{"compound": "zb-Zn0.67Mg0.33O supercell with Li substituted at 8.33% of the cation positions and 4.17% of the O positions emptied to compensate", "system": "stress-free, one quasi-random Zn28Mg16Li4O46 cell", "method": "r2SCAN+rVV10", "effective coordination number of Zn": 3.8, "mean bond length of Zn [Å]": 1.956, "effective coordination number of Mg": 4.0, "mean bond length of Mg [Å]": 1.960, "effective coordination number of Li": 3.2, "mean bond length of Li [Å]": 1.903}